Mn diffusion along the Σ9 (111)/(-1-15)[1-10] asymmetric tilt grain boundary in fcc Cu was studied in RPBE (remark: the same calculation in r2SCAN missed its lab check; metastable, as the host can rebuild around the defect), where its migration barrier of the pair of substitutional Mn and a vacancy on Cu sites (along [1-10]) equals 0.60 eV. Within harmonic transition-state theory on rev-vdW-DF2, the reaction Rh(EtCp)(cod)* → Rh(cod)* + (EtCp)* on Rh(211) precovered with 7.9 O per nm² (1.78 nm² cell, cod: 1,5-cyclooctadiene) (remark: this method missed its lab check on clean surfaces' barriers; any barrier to entering the layer is left out; may be too fast, as any rise to the separated fragments isn't counted) is found to have a log10 of the reaction probability per collision from the gas (300 °C, if the layer doesn't block it) of -1.2. A Zn atom (bonded to 5 O; 2.96 Å from the defect) at interstitial H (charge +1; as a hydroxyl; nearest metals Ga at 2.3 Å, In at 2.5 Å, Ga at 2.8 Å, In at 2.9 Å and Zn at 3.0 Å) in amorphous In-Ga-Zn-O (In:Ga:Zn = 5:1:3) was studied in r2SCAN (remark: not checked against measurements; a learned potential made the glass; includes a lasting rearrangement of the glass; without the cell's charged background, about 0.2 eV higher per unit of positive charge; with the core hole its sign may differ), where its initial-state Zn 1s binding-energy shift (relative to its element's mean in the defect-free film) equals 0.13 eV and its initial-state Zn 1s binding-energy shift (relative to the same atom without the defect) equals 0.10 eV. the reaction in which OH⁻, accompanied by N(CH3)4⁺, splits the Si–N bond of the silicon nitride model fragment Si(NHSiH3)F2-NHSiH3 in an aqueous medium (reactants plus 3 explicit H2O, preformed etchant complex conc. 1 M, associative mechanism) was studied in LC-ωPBE-D3(BJ)/SMD//B3LYP-D4 (remark: this method missed its lab check), where its Gibbs energy of the reactant complex relative to the separated reactants (25 °C) equals 28.1 kJ/mol, its Gibbs energy of the first intermediate relative to the separated reactants (adduct, 25 °C) equals -52.2 kJ/mol, its Gibbs energy of the second transition state relative to the separated reactants (H transfer, 25 °C) equals -5.5 kJ/mol, its Gibbs energy of the second intermediate relative to the separated reactants (adduct, 25 °C) equals -2.8 kJ/mol and its Gibbs energy of the product complex relative to the separated reactants (25 °C) equals -75.3 kJ/mol. Within DD-PBE0 on HSE06 geometries, a Te(P)-Si(Ga) pair in cubic GaP (charge +1, spin 1/2, about C3v symmetry, nucleus: Ga with 4 P at 2.36 to 2.37 Å, 7.74 Å from the atom with the most spin, mean of 6 alike) (remark: this charge is never the stable one) is found to have a net spin on the atom (in its Voronoi cell) of 0.003 electrons. The Sn(As) defect in ordered AlSb0.75As0.25 (P-43m) (ordered alloy, chemical potentials referenced to the elemental phases) was studied in r2SCAN+rVV10 with HSE06 band edges (remark: not checked against measurements), where its formation energy with Fermi level in mid gap equals 1.75 eV and its most stable charge with Fermi level in mid gap equals -1 e. The reaction HBr(g) → Br(surface) + 1/2 H2(g) on C54-type TiSi2(001), clean and reconstructed, after Br adsorption at 15.3 nm⁻² (1.57 nm² surface cell) was studied in RPBE//r2SCAN+rVV10 (remark: not checked against measurements; a lower structure may exist; a rebuilt layer, which a real surface needn't reach; r2SCAN+rVV10's magnetism here may be an artefact), where its mean reaction energy (from zero up to this coverage) equals -0.63 eV. Within RPBE, an O vacancy near the interface of amorphous Al2O3 on β-Ga2O3(-201) (1.0 Å into the amorphous Al2O3 from interface 2, total charge 0, reaction: the O vacancy + H2 → 2 H on its cations) (remark: one path at one site in one model; not checked against measurements) is found to have an energy of the initial state relative to the neutral site alone and H2 in the gas of 0.84 eV, an energy of the transition state relative to the neutral site alone and H2 in the gas of 1.82 eV and an energy of the final state relative to the neutral site alone and H2 in the gas of -0.71 eV. An O atom (of a hydroxyl; neighbours In at 2.13 Å (which has 5 O), Zn at 2.25 Å (4 O), In at 2.28 Å (6 O); H at 1.018 Å; 1.02 Å from the defect) at interstitial H (charge +1; as a hydroxyl; nearest metals In at 2.5 Å, In at 2.6 Å, Zn at 2.7 Å, In at 2.8 Å and Zn at 2.9 Å) in indium zinc oxide (amorphous, 2 In per 1 Zn) was studied in r2SCAN (remark: not checked against measurements; a learned potential made the glass; without the cell's charged background, about 0.2 eV higher per unit of positive charge; with the core hole its sign may differ), where its initial-state O 1s binding-energy shift (relative to its element's mean in the defect-free film) equals 0.87 eV and its initial-state O 1s binding-energy shift (relative to the same atom without the defect) equals 1.03 eV. the gas-phase insertion Ti(N(CH3)2)2Cl2 + SiF2 → Ti(N(CH3)2)2(SiClF2)Cl was studied in ωB97M-V//ωB97X-D3(BJ) (remark: this method missed its lab check on transition metals' reaction enthalpies), where its reaction enthalpy at 298 K equals -68.2 kJ/mol, its Gibbs energy of reaction at 100 °C and 1 bar equals -1.2 kJ/mol, its Gibbs energy of reaction at 200 °C and 1 bar equals 17.6 kJ/mol, its Gibbs energy of reaction at 300 °C and 1 bar equals 36.4 kJ/mol and its Gibbs energy of reaction at 400 °C and 1 bar equals 55.2 kJ/mol. Within r2SCAN, an O atom (bonded to 3 In; 3.41 Å from the defect) at an O vacancy with one H 2.1 Å away (charge -1; as H on metal; the missing O was bonded to 3 In and 1 Zn; the metals nearest to the vacant site are In at 1.6 Å, In at 1.8 Å, Zn at 2.4 Å, In at 2.8 Å and In at 3.5 Å) in amorphous In-Ga-Zn-O (In:Ga:Zn = 10:1:1) (remark: not checked against measurements; a learned potential made the glass; it may ionize in a larger cell; metals trap two of the electrons, and in HSE06 such forms are almost never as stable as charge +1; without the cell's charged background, about 0.2 eV higher per unit of positive charge; with the core hole its sign may differ) is found to have an initial-state O 1s binding-energy shift (relative to its element's mean in the defect-free film) of -0.72 eV and an initial-state O 1s binding-energy shift (relative to the same atom without the defect) of 0.09 eV. Li on Al's site in wurtzite AlN (P63mc) (net spin 2 μB at charge 0 and 1 μB at charge -1) was studied in r2SCAN + one-dimensional multiphonon theory with HSE06 coupling (remark: the carrier changes its orbital on the way; from an extrapolated curve; such values missed their lab check badly, and real capture can be far faster), where its direct multiphonon capture cross-section at 300 K (hole capture at charge -1) equals 2.2e-14 cm². Vacancy-assisted Mg migration in Ti2AlC (P6_3/mmc) (substitutional on the Al site, paired with V_Al) was studied in RPBE on r2SCAN geometries (remark: not checked against measurements; activation energies built on it missed their lab check), where its migration barrier (within the (001) plane) equals 0.80 eV and its top of the highest hop in which the guest moves (above the lowest guest-vacancy pair) equals 0.75 eV. Within r2SCAN, a Li(i)-Fe(Ga) pair in wurtzite GaN (charge 0, Cs symmetry, local vibrational mode: the 5th highest of 6, mostly of atoms other than the defect's Li, in a phonon gap) is found to have a share of the mode's kinetic energy (on an N 1.88 Å from the defect's Li, the higher in share of 2 such) of 0.42, a share of the mode's kinetic energy (on an N 1.88 Å from the defect's Li, the lower in share of 2 such) of 0.40, a share of the mode's kinetic energy (on a Ga 2.33 Å from the defect's Li) of 0.02, a share of the mode's kinetic energy (on the defect's Li) of 0.02, a share of the mode's kinetic energy (on a Fe 2.34 Å from the defect's Li) of 0.02 and a share of the mode's kinetic energy (on a Ga 2.36 Å from the defect's Li) of 0.02. Within TASK, an H interstitial defect near the HfO2–GaN(0001) interface (1.1 Å into the amorphous HfO2 from interface 1, the Ga face, (0001), of GaN against HfO2, bonded to 1 O at charge +1, bonded to 1 Ga + 1 Hf at charge -1) (remark: one site in one model; the H stays a proton, with its electrons on the stack's own atoms; its depth differs with its charge; the same calculation in HSE06 missed its lab check) is found to have an effective correlation energy U (charge 0) of -4.26 eV. An O atom (bonded to 1 In and 3 Zn; 3.23 Å from the defect) at an O vacancy (charge +2; the missing O was bonded to 1 In and 3 Zn; nearest metals Zn at 1.9 Å, Zn at 2.3 Å, In at 2.3 Å, Zn at 2.6 Å and Zn at 2.9 Å) in indium zinc oxide (amorphous, 1 In per 2 Zn) was studied in HSE06 on r2SCAN geometries (remark: such values missed their lab check; a learned potential made the glass), where its quadrupole coupling C_Q of ¹⁷O equals 3.63 MHz. Within RPBE//rev-vdW-DF2, the step N2H4* → NH2NH* + H* on DMPD-precovered Ru(0001) (1.3 DMPD/nm²) (1.59 nm² cell, dmpd: 2,4-dimethylpentadienyl) (remark: the clean surface's cell may differ in width) is found to have an energy of the transition state less that on the clean surface, both relative to the gas of 0.29 eV. diffusion of the pair of substitutional Si and a vacancy on Cu sites in bulk θ-CuAl2 was studied in RPBE (remark: not checked against measurements; a path might leave an antisite behind), where its migration barrier equals 0.89 eV. SiH3N(CH3)2* → SiH2N(CH3)2* + H* on I-precovered, Si-terminated TaSi2(10-12) (6.5 I/nm²) (surface cell area 1.53 nm²) was studied in harmonic transition-state theory on rev-vdW-DF2 (remark: this method missed its lab check on clean surfaces' barriers; the surface itself rearranges; the search may have missed a lower arrangement of the layer; may be too fast, as any rise to the separated fragments isn't counted), where its log10 of the reaction probability per collision from the gas (300 °C, if the layer doesn't block it) equals -18.4. A surface O atom (bonded to 2 Al; 3.7 Å below the adsorbate-free surface's top heavy atom) beside reacted MeOH (split into CH3O (on Al) and H (on O)) on bare a-Al2O3 (coverage 0.90 × 10¹⁴ cm⁻²) was studied in PBEsol ΔSCF on r2SCAN+rVV10 geometries (remark: one small patch, and a learned potential made the glass; other products may be lower), where its core-level O 1s binding energy (from the vacuum level of the adsorbate-free surface, calibrated to one measured line) equals 535.61 eV and its core-level O 1s binding-energy shift (relative to the substrate's own line) equals -1.28 eV. Within r2SCAN, t-phase HfO2 (space group P42/nmc) with 3.12 cation% Sc and 3.12 cation% P (zero stress, one Hf30ScPO64 special quasirandom structure (SQS)) (remark: not checked against measurements) is found to have a shortest edge of the pseudocubic cell of 5.059 Å, a middle edge of the pseudocubic cell of 5.062 Å and a longest edge of the pseudocubic cell of 5.196 Å. the reactant complex of the gas-phase ligand exchange PtH(MeCp)(CH3)2 + BH3 → PtH2(MeCp)(CH3) + BH2CH3 (S = 0) was studied in ωB97X-D3(BJ), where its B-C distance (bond that the reaction forms) equals 3.15 Å and its B-C Mayer bond order (bond that the reaction forms) equals 0.00. The Mg(i) defect in BiSbTe3 (P2/m) (ordered alloy) was studied in DD-RSH-CAM (remark: a further charge may be stable; a lower state may be missing; this method missed its lab check), where its highest stable charge equals 2 e and its lowest stable charge equals 0.00 e. the reactant complex of the gas-phase ligand exchange WHBr4 + BH3 → WH2Br3 + BH2Br (doublet) was studied in ωB97X-V, where its B-Br distance (bond that the reaction forms) equals 3.32 Å and its B-Br Mayer bond order (bond that the reaction forms) equals 0.00. The Bi(Ca) defect in CaF2 (Fm-3m) was studied in G0W0@r2SCAN + r2SCAN relaxation energies (remark: spin-orbit coupling matters here, and is left out; an unsure finite-size correction; the host's gap may be too narrow; not converged with the cell's size; not checked against measurements), where its transition level above valence band (-2/-3) equals 9.49 eV. C on O's site next to S on O's site in α-quartz SiO2 (P3221) (charge +1, spin 1/2, about C1 symmetry, nucleus: S with 1 C at 1.76 Å and 2 Si at 2.18 to 2.27 Å, part of the defect, 1.76 Å from the atom with the most spin) was studied in PBEsol on HSE06 geometries (remark: the isotropic part lacks core polarization), where its isotropic ³³S hyperfine coupling a equals 35.8 MHz and its axial ³³S hyperfine coupling b (A∥ = a + 2b) equals 10.7 MHz. Within transition-state theory with Eckart tunneling on r2SCAN-D4//ωB97X-D3(BJ), the gas-phase oxidative addition Ru(C2H5)Cp(CO) + HF → RuH(C2H5)CpF(CO) (remark: the same calculation in ωB97M-V missed its lab check on rates; part of the path wasn't followed, so the barrier may be higher; may be far slower at low pressure) is found to have a log10 of the rate constant in cm³ molecule⁻¹ s⁻¹ (100 °C, high-pressure limit) of -20.8, a log10 of the rate constant in cm³ molecule⁻¹ s⁻¹ (200 °C, high-pressure limit) of -19.1, a log10 of the rate constant in cm³ molecule⁻¹ s⁻¹ (300 °C, high-pressure limit) of -18.0 and a log10 of the rate constant in cm³ molecule⁻¹ s⁻¹ (400 °C, high-pressure limit) of -17.2. An ordered monolayer of the amine C12H27N (R-NH2 → RNH2*, R = dodecyl) on clean Ag(111) (2-molecule cell, 3.97 molecules/nm²) was studied in rev-vdW-DF2 (remark: this kind of calculation missed its lab check; such changes were mostly too negative), where its change in work function on coating equals -2.15 eV. The Se(O) defect in m-ZrO2 (charge +1, spin 1/2, on the O site with 3 Zr at a mean 2.09 Å, about C1 symmetry, nucleus: O with 3 Zr at 2.06 to 2.27 Å, 2.42 Å from the atom with the most spin) was studied in HSE06 (remark: this charge is never the stable one), where its principal ¹⁷O hyperfine value (smallest in size) equals -11.0 MHz, its principal ¹⁷O hyperfine value (middle in size) equals -11.6 MHz, its principal ¹⁷O hyperfine value (largest in size) equals -122 MHz and its core-polarization part of the isotropic ¹⁷O hyperfine coupling equals 31.9 MHz. The reaction In-O + H2 → In-H + H-O of one molecule with one In-O bond in non-crystalline In2O3 (reaction at one typical 2.23 Å bond, where the attacked In has 6 O ligands and the departing O binds 4 In at 101°, 103° and 114° to that bond) was studied in PBE0-D3(BJ) on r2SCAN+rVV10 geometries (remark: a learned potential made the glass; reducing the cations instead may be far more favourable), where its calculated gap of the cell at Γ (at the transition state) equals 2.90 eV and its calculated gap of the cell at Γ (in the product) equals 2.65 eV. Intact adsorbed W(NtBu)2(NMe2)2 on clean Mo(110) (coverage 0.65 × 10¹⁴ cm⁻²) was studied in r2SCAN on r2SCAN+rVV10 geometries (remark: partly dissociated, with a bond stretched by over 18%; at best metastable, as a reacted form is lower), where its work function with the adsorbate equals 3.27 eV. Within ωB97M-V/SMD//B3LYP-D4, the aqueous cleavage of the Si-C bond of Si(OH)2F-CH3 (a cluster model of a low-k organosilicate) by water (helped by ethylenediamine) (3 further explicit waters, etchant at 1 mol/L, associative path) (remark: this method missed its lab check) is found to have a Gibbs energy of the reactant complex relative to the separated reactants (25 °C) of 2.6 kJ/mol, a Gibbs energy of the first transition state relative to the separated reactants (Si-O forms and 2 H transfers, 25 °C) of 48.0 kJ/mol, a Gibbs energy of the intermediate relative to the separated reactants (adduct, 25 °C) of 27.4 kJ/mol, a Gibbs energy of the second transition state relative to the separated reactants (Si-C breaks and 2 H transfers, 25 °C) of 132.0 kJ/mol and a Gibbs energy of the product complex relative to the separated reactants (25 °C) of -89.8 kJ/mol.